We ran vdW-DF-cx on the neutral point defect V_Cu in CuAu5Mn [P4/mmm, no. 123] (28-atom supercell, elemental reference states) (remark: doubtful: it includes the strain energy of another functional's geometry) and found that its defect formation energy is 0.64 eV.